First-principles data

At the GGA-PBEsol level, a (100)-oriented surface of Sr2Ag2Ga intermetallic (space group No. 15) (15.0 Å thick) shows a vacuum work function of 2.5 eV. At the BEEF-vdW level, a (001)-oriented surface of HfCrAl4 intermetallic (space group No. 51) (19.7 Å thick) shows a vacuum work function of 4.4 eV. At the HSEsol level, rock-salt PuSb (001) (9.2 Å thick) shows a vacuum work function of 4.1 eV. At the HSE06 hybrid DFT level, the (10-10) surface of D019 Ti3In (space group P63/mmc) (10.1 Å film) shows a vacuum work function of 4.2 eV. According to r2SCAN+D3(BJ), a sheet of Zr2VSe6 (space group R-3) (1 layer) has a vacuum work function of 5.9 eV. According to r2SCAN meta-GGA, the (100) surface of PtAg3 (space group I4/mmm) (6.1 Å film) has a vacuum work function of 4.6 eV. At the HSE06 hybrid DFT level, a film, in (10-10) orientation, of Mg3Y2Au4 intermetallic (slab thickness of about 8 Å, surface indexed in the ordered cell) shows a vacuum work function of 3.2 eV. At the GGA-PBEsol level, a (110)-oriented surface of Pd4Ni5 intermetallic (space group No. 139) (11.0 Å thick) shows a vacuum work function of 5.1 eV. According to r2SCAN+D3(BJ)-ATM, the (010) surface of NbCuSn (space group Pnma) (3.9 Å film) has a vacuum work function of 4.4 eV. At the r2SCAN meta-GGA level, a (11-20)-oriented surface of CaRuGa2 intermetallic (space group No. 166) (8.4 Å thick) shows a vacuum work function of 4.3 eV. At the GGA-PBEsol level, a (110)-oriented surface of Hf2AgCu intermetallic (space group No. 99) (14.1 Å thick) shows a vacuum work function of 4.3 eV. At the MS1 level, a (10-10)-oriented surface of scandium palladium silicide (Sc6PdSi2) (space group No. 189) (18.9 Å thick) shows a vacuum work function of 2.8 eV. At the AM05 level, a (11-20)-oriented surface of BaSr2Mg2In2 intermetallic (space group No. 166) (13.0 Å thick) shows a vacuum work function of 2.2 eV. At the PBEsol+D3(BJ) level, a (100)-oriented surface of NpAl4 intermetallic (space group No. 74) (8.8 Å thick) (remark: not the ground state) shows a vacuum work function of 3.8 eV. According to r2SCAN meta-GGA, a film, in (111) orientation, of TaRh3 intermetallic (about 11 Å thick, with zinc in place of the outermost rhodium) has a vacuum work function of 4.7 eV. At the MGGAC level, a (001)-oriented surface of Mg4In3 intermetallic (space group No. 71) (11.1 Å thick) shows a vacuum work function of 3.7 eV. According to DFT-LDA, the (110) surface of Ta2Ir2AlSb (space group I-42d) (10.7 Å film) has a vacuum work function of 4.6 eV. At the optB88-vdW level, a (10-11)-oriented surface of Pd2AuSn4 intermetallic (space group No. 166) (11.2 Å thick) shows a vacuum work function of 4.4 eV. At the GGA-PBEsol level, a (110)-oriented surface of barium strontium silicide (BaSrSi) (space group No. 216) (8.2 Å thick) shows a vacuum work function of 2.8 eV. According to HSE06 hybrid DFT, the (001) surface of Pt3Ge2Si2 (space group C2/m) (14.9 Å film) has a vacuum work function of 4.7 eV. At the r2SCAN meta-GGA level, the (11-20) surface of CoPtNi5 (space group R3m) (5.1 Å film) shows a vacuum work function of 4.5 eV. At the HSE06 hybrid DFT level, a (110)-oriented surface of Ti4CuGa5 intermetallic (space group No. 83) (13.1 Å thick) shows a vacuum work function of 3.5 eV. According to DFT-LDA, a (110)-oriented surface of Ta2AuAl intermetallic (space group No. 123) (8.1 Å thick) has a vacuum work function of 4.3 eV. At the v2-sregTM level, a (100)-oriented surface of MgAg2Cu intermetallic (space group No. 119) (5.9 Å thick) shows a vacuum work function of 4.1 eV.